r2SCAN predicts that CaCeEuYBi2Au2O12 [P1] (remark: the magnetic order is undecided) has a largest atom-resolved magnetic moment of 5.99 μB, a μ_0M of 0.24 T and an energetic preference for ferromagnetism over the lowest-lying alternative ordering of 0.0 meV per magnetic atom.
r2SCAN+U gives Fe21Al8O40 [P1] a largest atom-resolved magnetic moment of 3.94 μB, a μ_0M of 0.64 T and an energetic preference for ferromagnetism over the lowest-lying alternative ordering of -34 meV per magnetic atom.